DFT results

* Ca3ZnS4 (Pm-3m): SevenNet-0 (machine-learned potential) longitudinal speed of sound in a polycrystal 5.994 km/s, transverse speed of sound in a polycrystal 3.274 km/s, elastic Debye temperature 388.4 K
* CrTiCN (P4/mmm): PBEsol longitudinal speed of sound in a polycrystal 9.194 km/s, transverse speed of sound in a polycrystal 5.473 km/s, elastic Debye temperature 871.1 K
* FeMn3 (Pm-3m): PET-OMat-S (machine-learned potential) longitudinal speed of sound in a polycrystal 5.922 km/s, transverse speed of sound in a polycrystal 3.152 km/s, elastic Debye temperature 467.5 K
* Na₂O (Pn3̄m, cubic): PET-OMat-S (machine-learned potential) longitudinal speed of sound in a polycrystal 5.512 km/s, transverse speed of sound in a polycrystal 3.244 km/s, elastic Debye temperature 384.7 K
* Cu: PBEsol (remark: doubtful) longitudinal speed of sound in a polycrystal 5.241 km/s, transverse speed of sound in a polycrystal 2.564 km/s, elastic Debye temperature 382.6 K [experimental value: longitudinal speed of sound 4700 m/s, or 4.7 km/s (mean value), transverse speed of sound 2320 m/s (A1 (fcc)), Debye temperature 343 K (low-temperature value)]
* delta-NV: GFN1-xTB (tight binding) longitudinal speed of sound in a polycrystal 5.838 km/s, transverse speed of sound in a polycrystal 2.681 km/s, elastic Debye temperature 443.7 K [experimental value: Debye temperature 527 K (NaCl type, 298 K, diffraction, X-ray Debye-Waller factors)]
* C₄HfTa₃ (Pm3̄m, cubic): PET-OMat-S (machine-learned potential) longitudinal speed of sound in a polycrystal 6.216 km/s, transverse speed of sound in a polycrystal 3.649 km/s, elastic Debye temperature 533.5 K
* BaO₃W (Pm3̄m, cubic): PET-OMat-S (machine-learned potential) longitudinal speed of sound in a polycrystal 5.229 km/s, transverse speed of sound in a polycrystal 2.745 km/s, elastic Debye temperature 374.3 K
* cubic perovskite SrNbO3 (Pm-3m), on the lattice of BaNbO3: SevenNet-l3i5 (machine-learned potential) longitudinal speed of sound in a polycrystal 6.608 km/s, transverse speed of sound in a polycrystal 3.453 km/s, elastic Debye temperature 473.4 K
* B2 LuMg: MACE-MPA-0 (machine-learned potential) longitudinal speed of sound in a polycrystal 3.502 km/s, transverse speed of sound in a polycrystal 1.915 km/s, elastic Debye temperature 214.6 K
* Fe₇Ru (Im3̄m, cubic): MACE-MPA-0 (machine-learned potential) longitudinal speed of sound in a polycrystal 6.115 km/s, transverse speed of sound in a polycrystal 3.202 km/s, elastic Debye temperature 462.6 K
* rock-salt SnS (Fm-3m): PBE longitudinal speed of sound in a polycrystal 4.408 km/s, transverse speed of sound in a polycrystal 2.503 km/s, elastic Debye temperature 283.9 K [experimental value: SnS (Pnma): longitudinal speed of sound 3715 m/s (ultrasonic pulse echo), transverse speed of sound 1701 m/s, or 1.701 km/s (ultrasonic pulse echo); SnS (orthorhombic, Pnma): Debye temperature 270 K (80 K)]
* SnSi2Ge3 (Cm), Cm order: MACE-MPA-0 (machine-learned potential) longitudinal speed of sound in a polycrystal 4.764 km/s, transverse speed of sound in a polycrystal 2.566 km/s, elastic Debye temperature 295.8 K
* CdS (F4̄3m, cubic), on the lattice of CdSe: SevenNet-l3i5 (machine-learned potential) longitudinal speed of sound in a polycrystal 3.587 km/s, transverse speed of sound in a polycrystal 2.134 km/s, elastic Debye temperature 226.5 K [experimental value: unstrained CdS (hexagonal, P63mc): Debye temperature 215 K; unstrained CdS (hexagonal, class 6mm, P63mc): transverse speed of sound 1800 m/s (piezoelectrically stiffened shear mode v4D); unstrained CdS (wurtzite, P63mc): longitudinal speed of sound 4.24 km/s]
* GaP (R3̄m, rhombohedral): PBE+D3 longitudinal speed of sound in a polycrystal 6.008 km/s, transverse speed of sound in a polycrystal 3.550 km/s, elastic Debye temperature 424.2 K [experimental value: GaP (F-43m): longitudinal speed of sound 6.3 km/s, transverse speed of sound 3.75 km/s; GaP (zincblende, F-43m): Debye temperature 456 K]
* LiPtInGa (F-43m): PET-OMAD-S (machine-learned potential) longitudinal speed of sound in a polycrystal 3.534 km/s, transverse speed of sound in a polycrystal 1.347 km/s, elastic Debye temperature 181.5 K